Computed values

* the reaction SiH2OC(CH3)(CHC(CH3)(O))* → SiHOC(CH3)(CHC(CH3)(O))* + H* on Ni/Si-terminated NiSi(111): harmonic transition-state theory on rev-vdW-DF2 (remark: this method missed its lab check on barriers; the barrier may be too low, as DFT didn't follow the whole path) log10 of the forward rate constant in s⁻¹ (200 °C) 8.2, log10 of the forward rate constant in s⁻¹ (300 °C) 9.0, log10 of the forward rate constant in s⁻¹ (400 °C) 9.6, log10 of the backward rate constant in s⁻¹ (300 °C, per site at unit coverages) 5.4
* the reaction W(CH3NCH2)(N(CH3)2)* → W(N(CH3)2)* + CH3NCH2* on Si-terminated tetragonal WSi2(112): harmonic transition-state theory on optB88-vdW//rev-vdW-DF2 (remark: the same calculation in rev-vdW-DF2 missed its lab check on barriers; a much lower path may exist; an earlier saddle may be higher) log10 of the forward rate constant in s⁻¹ (200 °C) 1.9, log10 of the forward rate constant in s⁻¹ (300 °C) 4.1, log10 of the forward rate constant in s⁻¹ (400 °C) 5.6
* the reaction cyclo[CH2CH2CH2CH2CH2CH]* → cyclo[CH2CH2CH2CH2CHCH]* + H* on Rh(111): harmonic transition-state theory on optB88-vdW//rev-vdW-DF2 (remark: the same calculation in rev-vdW-DF2 missed its lab check on barriers) log10 of the forward rate constant in s⁻¹ (200 °C) 7.5, log10 of the forward rate constant in s⁻¹ (300 °C) 8.4, log10 of the forward rate constant in s⁻¹ (400 °C) 9.1, log10 of the backward rate constant in s⁻¹ (300 °C, per site at unit coverages) 5.3
* NH2* → NH* + H* on the Al-terminated Al3Ti(110) surface: harmonic transition-state theory on optB88-vdW//rev-vdW-DF2 (remark: the same calculation in rev-vdW-DF2 missed its lab check on barriers) log10 of the forward rate constant in s⁻¹ (200 °C) 5.2, log10 of the forward rate constant in s⁻¹ (300 °C) 6.6, log10 of the forward rate constant in s⁻¹ (400 °C) 7.6, log10 of the backward rate constant in s⁻¹ (300 °C, per site at unit coverages) 3.7
* dissociation of adsorbed SiF(CH3)3 into adsorbed Si(CH3)3 and F on Mo(110): harmonic transition-state theory on rev-vdW-DF2 (remark: this method missed its lab check on barriers) log10 of the forward rate constant in s⁻¹ (200 °C) 4.8, log10 of the forward rate constant in s⁻¹ (300 °C) 5.9, log10 of the forward rate constant in s⁻¹ (400 °C) 6.6, log10 of the backward rate constant in s⁻¹ (300 °C, per site at unit coverages) 2.1, log10 of the reaction probability per collision from the gas (300 °C) -5.5
* the reaction (CH3)3CNH* → (CH3)3CN* + H* on Si-terminated Mo5Si3(110): harmonic transition-state theory on rev-vdW-DF2 (remark: this method missed its lab check on barriers) log10 of the forward rate constant in s⁻¹ (200 °C) 2.0, log10 of the forward rate constant in s⁻¹ (300 °C) 4.0, log10 of the forward rate constant in s⁻¹ (400 °C) 5.4, log10 of the backward rate constant in s⁻¹ (300 °C, per site at unit coverages) 0.1
* the reaction SiHBr* → SiBr* + H* on Si-terminated NbSi2(10-12): harmonic transition-state theory on RPBE//rev-vdW-DF2 log10 of the forward rate constant in s⁻¹ (200 °C) 13.0, log10 of the forward rate constant in s⁻¹ (300 °C) 13.1, log10 of the forward rate constant in s⁻¹ (400 °C) 13.1, log10 of the backward rate constant in s⁻¹ (300 °C, per site at unit coverages) 9.3
* SiCH3* + H* → CH4* + Si* on the mixed cobalt–silicon-terminated (100) surface of CoSi: harmonic transition-state theory on rev-vdW-DF2 (remark: this method missed its lab check on barriers) log10 of the forward rate constant in s⁻¹ (200 °C, per site at unit coverages) -3.3, log10 of the forward rate constant in s⁻¹ (300 °C, per site at unit coverages) -0.4, log10 of the forward rate constant in s⁻¹ (400 °C, per site at unit coverages) 1.7, log10 of the backward rate constant in s⁻¹ (300 °C, per site at unit coverages) -1.1